MACE-MPA-0 (machine-learned potential) predicts that SrTi3O6 in P4/mmm, no. 123 has a volume of 11.9 Å³/atom.